With DD-RSH-CAM with spin-orbit coupling, we obtain for CuGa5Se8 [C2] a calculated band gap E_g of 1.78 eV.